Q: What does r2SCAN give for MoGeSi (100) (space group Pmn2$_1$) (slab thickness = 3.4 Å)?
A: The D(E) averaged from about 0.2 eV below to about 0.2 eV above E$_F$ is 0.456 states/eV per atom.

Q: What does r2SCAN give for orthorhombic tungsten monoboride (001) (slab thickness = 7.8 Å)?
A: The D(E) averaged from about 0.2 eV below to about 0.2 eV above E$_F$ is 0.567 states/eV per atom.